Crystal  Space group  System  Theory  Remark  Hole conductivity effective mass (directional harmonic mean) [m₀]
KAgTa2O6  P4/mmm, no. 123  1/1 superlattice  DFT-PBE  doubtful  1.677
PbMgSe2  P6_3mc, no. 186  -  MS2  -  0.560
defect chalcopyrite CdAl2S4  I-4  -  DFT-PBEsol  doubtful  1.900
Cd2ZnSeSTe  Pmm2, no. 25  1/1 superlattice  DFT-PBEsol  -  0.138
LaYSc2O6  P-3m1, no. 164  1/1 superlattice  DFT-PBE  -  1.649
LaScAl2O6  P4/mmm  1 + 1 superlattice  TPSS  -  0.839
ordered Cd0.25Mg0.25Zn0.5Se0.5S0.5  P3m1, no. 156  2/2 superlattice  PBE+D3(BJ)  -  0.373
NaAsSe2  Cm, no. 8  -  MS2  -  0.161